Calculated properties

formula	symmetry	system	theory	shear modulus (VRH average) [GPa]	Hill Young's modulus E$_H$ [GPa]	elastic modulus C$_{11}$ [GPa]	elastic modulus C$_{12}$ [GPa]	elastic modulus C$_{44}$ [GPa]
aluminum monophosphide	F$\bar{4}$3m, cubic	on the lattice of AlAs	optB88-vdW	44.91	102.2	92.94	24.18	53.70